Calculated properties

We ran r²SCAN+rVV10 on RbTmS2 (R-3m) and found that its mean electron effective mass is 0.52 m_e.

We ran r²SCAN+U on LaMoO4 (P4/nbm) and found that its mean electron effective mass is 1.20 m_e.